DFT results

crystal  case  method  remark  shortest Ta-Pt bond length between adsorbate and surface [Å]
pentakis(dimethylamino)tantalum(V) adsorbed on clean platinum(111)  coverage 0.94 per nm², intact  rev-vdW-DF2  partly dissociated, with a bond stretched by over 18%  2.70